First-principles data

| compound | system | method | remark | oxygen-17 quadrupolar coupling C_Q [MHz] |
|---|---|---|---|---|
| amorphous Ga-Zn-O with Ga:Zn = 1:5 | O atom (bonded to 1 Ga and 3 Zn at 1.83 to 2.06 Å), defect-free, melt-quenched sample 2 | HSE06 on r2SCAN geometries | such values missed their lab check; a learned potential made the glass | -2.83 |